Task: estimate the HSE06 result for Rb2AuF (space group R-3m).
Answer: enthalpy of formation -1.40 eV per atom

Q: What does MS-PBEl give for tetragonal TiRh₂Al (space group P4/mmm)?
A: The enthalpy of formation is -1.01 eV per atom.

Task: estimate the r2SCAN+rVV10 result for CdAlCl4 (space group P-1).
Answer: enthalpy of formation -1.58 eV per atom

Task: estimate the r2SCAN+SOC result for cubic Cu₇Sn (space group Fm-3m).
Answer: enthalpy of formation 0.06 eV per atom

Q: What does optB88-vdW give for tetragonal Ba₃Ti₂S₇ (space group I4/mmm)?
A: The enthalpy of formation is -2.03 eV per atom.

Task: estimate the r2SCAN+D4 result for orthorhombic SrAlGaS₂Se₂ (space group Ama2).
Answer: enthalpy of formation -1.47 eV per atom

Q: What does r2SCAN give for hexagonal ZrVB₄ (space group P6/mmm)?
A: The enthalpy of formation is -0.88 eV per atom.

Q: What does PET-MAD-S 1.6 (machine-learned potential) give for tetragonal CaAg₂SnSe₄ (space group I-4)?
A: The enthalpy of formation is -0.72 eV per atom.

Task: estimate the SevenNet-l3i5 (machine-learned potential) result for monoclinic Y₃LuCo₄ (space group Cm).
Answer: enthalpy of formation -0.25 eV per atom

Q: What does PBEsol give for HfNi4 (space group I4/m)?
A: The enthalpy of formation is -0.31 eV per atom.

Task: estimate the PBEsol result for triclinic ordered CaSi₁.₅Ge₀.₅O₅ (space group P-1).
Answer: enthalpy of formation -2.79 eV per atom

Q: What does LDA give for monoclinic sodium azide (NaN₃) (space group C2/m)?
A: The enthalpy of formation is -0.44 eV per atom.
Experiment gives NaN3 (R-3m) a formation enthalpy of 5.19 kcal/mol (298 K).

Task: estimate the LDA result for rhombohedral ordered LiMg₀.₅Hg₀.₅N (space group R3m).
Answer: enthalpy of formation -0.57 eV per atom

Task: estimate the rVV10 result for trigonal HfTaSe₂Te₂ (space group P-3m1).
Answer: enthalpy of formation -0.76 eV per atom

Task: estimate the r2SCAN+SOC result for tetragonal Sc₃TiRh₂ (space group P4mm).
Answer: enthalpy of formation -0.60 eV per atom

Task: estimate the r2SCAN result for monoclinic AlYO₃ (space group P2₁/m).
Answer: enthalpy of formation -3.05 eV per atom
Measurements on AlYO3 (perovskite, Pnma) find a formation enthalpy of -1813.4 kJ/mol (298 K).

Q: What does HSE06 give for cubic ordered PtAl₀.₇₅Ga₀.₂₅Ge (space group P-43m)?
A: The enthalpy of formation is -0.71 eV per atom.

Q: What does rSCAN give for orthorhombic Ta₂ZrC₃ (space group Immm) (remark: doubtful: it includes the strain energy of another functional's geometry)?
A: The enthalpy of formation is -0.88 eV per atom.

Task: estimate the PBEsol result for orthorhombic CaYSn₂ (space group Amm2).
Answer: enthalpy of formation -0.74 eV per atom

Q: What does HSE06 give for stannite copper zinc germanium sulfide?
A: The enthalpy of formation is -0.57 eV per atom.

Task: estimate the SevenNet-l3i5 (machine-learned potential) result for monoclinic CuAgBi₂O₄ (space group C2/m).
Answer: enthalpy of formation -0.83 eV per atom

Q: What does r2SCAN give for orthorhombic Pd₃Sn (space group Pmmn)?
A: The enthalpy of formation is -0.49 eV per atom.

Task: estimate the HSE06 result for Ti2GeSi3 (space group Cm) (remark: doubtful: it includes the strain energy of another functional's geometry).
Answer: enthalpy of formation -0.34 eV per atom

Task: estimate the PBEsol+D3(BJ) result for hexagonal CaAuAs (space group P6₃mc) (remark: doubtful: it includes the strain energy of another functional's geometry).
Answer: enthalpy of formation -0.90 eV per atom